WZnMgCaO6 (R3) was studied in DFT-PBEsol, where its electron effective mass equals 1.92 m_e.